crystal	case	theory	remark	¹³C isotropic hyperfine parameter a_iso [MHz]	dipolar part of the ¹³C hyperfine interaction, (A∥ − A_iso)/2 [MHz]	atomic spin population (Voronoi partitioning) [electrons]
4H-silicon carbide	O-As pair (O_C–As_Si), 4H polytype, charge +2, spin 1/2, on the hexagonal site of C and the quasi-cubic site of Si, about Cs symmetry, nucleus: C with 3 Si at 1.89 to 1.91 Å and 1 As at 1.90 Å, 1.9 Å from the atom with the most spin, mean of 2 alike	PBEsol on HSE06 geometries	-	7.55	7.64	0.073
cubic diamond (carbon)	C-C pair (C_i–C_i), charge +1, spin 1/2, about C2h symmetry, nucleus: C with 4 C at 1.41 to 1.56 Å, 3.25 Å from the atom with the most spin, mean of 2 alike	PBEsol on HSE06 geometries	not a gapped ground state in this method	10.9	2.07	0.015